Within LDA, the neutral Ta vacancy (VTa) in Fe4TaHf (space group F-43m) (24-atom supercell) (remark: doubtful) is found to have a net spin magnetization integrated over the cell of 24.84 μB.